Calculated properties

At the r2SCAN+rVV10 level, Cu6 adsorbed on NH2-terminated α-cristobalite SiO2(101) with 4.9 groups per nm² (lowest-energy isomer identified, without surface reaction) (remark: this method missed its lab check; may include a change of the surface itself; the surface is metastable, as it has a lower form) shows a binding energy per atom relative to isolated adatoms (positive = bound) of 1.44 eV, a binding energy of one atom to the rest of the adsorbed cluster, relative to an isolated adatom (positive if bound) of 1.93 eV, an E/atom above the bulk metal of 1.63 eV, an E_b = (E_slab + n E_atom − E_cluster/slab)/n of 2.50 eV, an energy to split into supported clusters of 4 and 2 atoms of 1.54 eV and an energy to split into supported clusters of 3 and 3 atoms of 2.13 eV. According to RPBE, a cluster of 3 Pt atoms on the bare TiN(100) surface (lowest-energy isomer identified, without surface reaction) (remark: the same calculation in r2SCAN+rVV10 missed its lab check) has a binding energy per atom relative to isolated adatoms (positive = bound) of 0.51 eV, a binding energy of one atom to the rest of the adsorbed cluster, relative to an isolated adatom (positive if bound) of 1.08 eV, an E/atom above the bulk metal of 0.89 eV and an E_b = (E_slab + n E_atom − E_cluster/slab)/n of 3.94 eV.